Calculated properties

[r²SCAN ΔSCF on r²SCAN+rVV10 geometries] bixbyite-phase Y₂O₃(111) after hydroxylation, with 3.1 OH/nm² in bridging positions, surface Y atom (bonded to 5 O, and to S of the adsorbate; 1.5 Å below the adsorbate-free surface's top heavy atom; one of 3 alike) beside the adsorbed product of the step OH* + EtSH → SEt* + H2O, adsorbed at an areal density of 0.52/nm² (remark: its lab check passed, but had no case like this; its calibration, in a metal, may not carry over; the product may have lower forms; less sure for a transition metal in a compound): binding energy Eb of the yttrium 3d5/2 level with respect to the vacuum level of the surface without adsorbates (calibrated to one measured line) = 160.16 eV